[HSE06 on r²SCAN+rVV10 geometries] layered h-Zn₀.₆₇Mg₀.₃₃O (constrained flat) with 8.33 cat.% Li and charge-compensating oxygen vacancies (4.17% of O sites), relaxed lattice parameters and positions (zero stress), one Zn₂₈Mg₁₆Li₄O₄₆ SQS, no configurational averaging (remark: not checked against measurements): total energy relative to the wurtzite structure = 49.7 meV per formula unit
[rev-vdW-DF2] hydroxylated α-cristobalite SiO₂(101) (single silanols, 4.9 OH/nm²), band of the Si-O stretch of OH bonded to Si (mixed with the bend of OH bonded to Si; the lower in wavenumber of 2 such; 2 modes per cell) at the reacting site after the step O-H* + SiMe3(OEt) → O-SiMe2(OEt)* + CH4, supercell cross-section 1.6 nm² (remark: such values missed their lab check in r2SCAN+rVV10; the product may have lower forms): intensity-weighted mean harmonic frequency = 897 1/cm
[DD-r²SCAN] zincblende ZnSe (space group F4̄3m), arsenic substitutional on selenium, ground-state structure at each charge state q (remark: not checked against measurements): diagonal component of the isotropic elastic dipole tensor, P_11 = P_22 = P_33 (charge state -1, E_F at VBM, positive for lattice expansion) = 0.1 eV
[DD-PBE0 on HSE06 geometries] β-Ga₂O₃, antimony substitutional on gallium, charge +1, spin 1/2, on the Ga site with 6 O at a mean 2.00 Å, about Cs symmetry, nucleus: O with 2 Ga at 1.86 to 1.99 Å and 1 Sb at 2.05 Å, 2.05 Å from the atom with the most spin, mean of 2 alike (remark: this charge is never the stable one): ¹⁷O isotropic hyperfine coupling constant = -109 MHz, electron–nuclear dipolar coupling constant T for ¹⁷O (A∥ = A_iso + 2T) = -16.7 MHz, C_Q(¹⁷O) = 5.56 MHz, net unpaired spin inside the atomic Voronoi polyhedron = 0.103 electrons